low-density non-crystalline InGaZnO$_{4}$ (mass density 4.75 g/cm³), O atom (neighbours Ga at 1.82 Å (which has 4 O), In at 2.09 Å (4 O), In at 2.13 Å (3 O); 3.35 Å from the defect) at an O vacancy holding one H (charge -1; as H on metal; the missing O was bonded to 1 In, 1 Ga and 1 Zn; nearest metals In at 2.0 Å, Zn at 2.0 Å, Ga at 2.0 Å, Ga at 3.0 Å and Zn at 3.7 Å)
functional: r²SCAN
remark: not checked against measurements; a learned potential made the glass; it may ionize in a larger cell; metals trap two of the electrons, and in HSE06 such forms are almost never as stable as charge +1; without the cell's charged background, about 0.2 eV higher per unit of positive charge; with the core hole its sign may differ
O 1s binding energy shift in the initial-state approximation, relative to the O mean in the pristine film: -0.47 eV
O 1s binding energy shift without final-state effects, relative to the same atom in the absence of the defect: -0.56 eV